Simulation summary

monoclinic Hf4Te5S3 [Cm] was studied in r2SCAN+D3(BJ), where its energy of mixing from HfS2 and HfTe2 in the P-3m1 structure equals 24.81 meV/atom.
Within HISS, Hf2TeS3 [P-3m1] (remark: doubtful: it includes the strain energy of another functional's geometry) is found to have an energy of mixing from HfS2 and HfTe2 in the P-3m1 structure of 17.04 meV/atom.